DFT results

tetragonal iron nickel silicide (FeNiSi₄) [P4/mmm]
functional: r2SCAN
volume: 12.7 Å³ per atom

Ni3Fe2TeO9 [P3c1]
functional: r2SCAN+U
density: 5.96 g/cm³
energy above competing phases: 32 meV/atom

monoclinic La₂OSe₄Si [P2₁], spin-paired calculation
functional: r2SCAN+rVV10
density: 5.15 g/cm³
cohesive energy: 5.39 eV/atom

Ca3CTe [P4/mbm]
functional: r2SCAN
formation energy: -0.70 eV per atom